DFT results

[HSE06 on r2SCAN geometries] a-InGaZnO (In:Ga:Zn = 1:3:6), 7 In atoms, quenched sample no. 7, free of defects (remark: such values missed their lab check, which had only other elements; a learned potential made the glass): absolute indium-115 quadrupolar coupling C_Q averaged over all indium atoms = 191 MHz, mean absolute ¹¹⁵In quadrupolar coupling constant C_Q over the 4 sites coordinated by 5 O atoms = 165 MHz